First-principles data

Task: estimate the optB88-vdW//rev-vdW-DF2 result for CH2OH(ads) → CH2(ads) + OH(ads) on Rh(100) (remark: not checked against measurements).
Answer: energy of reaction with all species adsorbed separately -0.44 eV

Q: What does RPBE on r2SCAN geometries give for vacancy-mediated Sb diffusion in molybdenum [Im-3m, cubic] (substitutional on the Mo site, paired with V_Mo) (remark: the same calculation in r2SCAN missed its lab check on differences between solutes)?
A: The intrinsic diffusion activation energy (equilibrium vacancies) is 3.81 eV and the Q at fixed vacancy concentration is 1.02 eV.